DFT results

Ir(111), with a quarter layer of O in fcc hollows (2×2), after adsorbing 11.8 Cl per nm², removal of one surface atom as IrCl2(g), cell area 1.02 nm² by r2SCAN+rVV10 (remark: not checked against measurements; a rebuilt layer, which a real surface needn't reach; an upper bound; its electronic state is in doubt; r2SCAN+rVV10's magnetism here may be an artefact) => removal energy (at the easiest site found, with any ligands taken from the surface) 4.14 eV